DFT results

Task: estimate the M06-SX result for BiSbV2O8 (Pnc2) (remark: doubtful: it includes the strain energy of another functional's geometry).
Answer: energy of mixing ΔE_mix (reference states: BiVO4 and SbVO4, both in space group Pbcn) -1.663 meV per atom